Simulation summary

Calculations on the (11-20) surface of NiPd (space group R-3m) (4.0 Å film) with PBE yield an average distance from each atom to its closest neighbor of 2.499 angstrom, a distance between the top and bottom atomic planes of the slab of 2.709 angstrom and a shortest interatomic distance d_min of 2.298 angstrom.